Simulation summary

Calculations on a Ni atom (in C10H10Ni; bonded to 8 C) of reacted NiCp2 (inserted into a surface Si-Si bond) on OH/H-terminated Si(100)-(2×1) (one of each per dimer, all OH on the same side of the dimer row) (coverage 0.85 per nm²) with r2SCAN ΔSCF on r2SCAN+rVV10 geometries (remark: not checked against measurements; the surface is metastable, as it has a lower form; other products may be lower; less sure for a transition metal in a compound) yield a Ni 2p3/2 binding energy shift relative to Ni bonded to 4 C in gas-phase Ni(CO)4 of -3.66 eV, an initial-state part of BE(Ni 2p3/2) − BE(2p3/2 of Ni bonded to 4 C in Ni(CO)4 gas) of -2.30 eV and a screening contribution to the Ni 2p3/2 binding energy shift with respect to Ni bound to 4 C atoms in gaseous Ni(CO)4 of -1.36 eV.